r2SCAN+rVV10 run on MnGeOSe in #129 finished: Ge quadrupolar coupling constant C_Q (absolute value) = 158 MHz, maximum germanium nuclear quadrupole resonance (NQR) frequency = 26.3 MHz, principal component of the electric field gradient at the oxygen site = 3.55 ×10²¹ V/m², asymmetry parameter of the electric field gradient at O = 0.00, O quadrupolar coupling constant C_Q (absolute value) = 2.19 MHz, maximum oxygen nuclear quadrupole resonance (NQR) frequency = 0.658 MHz
DFT-r2SCAN run on La3PdAu2Hg2In in Amm2 finished: atomic volume = 24.8 Å³ per atom